Simulation summary

Calculations on the elementary step AlI2* + * → AlI* + I* on θ-CuAl2(001) with Al termination with RPBE//rev-vdW-DF2 (remark: this method puts whole depositions too far uphill) yield a reaction energy with each species adsorbed separately of 0.18 eV.

Calculations on H* on Cu(111) (8 H* per cell, areal density 15.8 nm⁻², weakest-binding H at its minimum-energy site, other H* staying adsorbed) with rev-vdW-DF2 yield a largest shift in a host atom's position caused by all hydrogen atoms in the cell of 0.13 Å and an elastic energy stored in the cell's host lattice by all its hydrogen atoms of 0.17 eV.

Calculations on gaseous ZnMeI (name: iodo(methyl)zinc) with ωB97M-V//ωB97X-D3(BJ) yield an energy of the relaxed cation relative to the cation at the neutral geometry of -0.15 eV.

Calculations on the reaction Si-H* + Si2Cl6 → Si-Si(SiCl3)Cl2* + HCl (ligand exchange on a hydrogen-ended surface; SiCl3 = trichlorosilyl) on Si(100)-(2×1):H, one H per surface dimer atom (lateral cell area of 1.18 nm²) with rev-vdW-DF2//r²SCAN+rVV10 (remark: not checked against measurements) yield an E_a (relative to the adsorbed state) of 1.73 eV, a relative energy of the transition state (zero = separated reactants) of 1.27 eV, a reverse barrier height with respect to the products in their adsorbed state of 0.97 eV and a ΔE‡_overall, largest rise from any state to a subsequent one, desorption step included of 1.73 eV.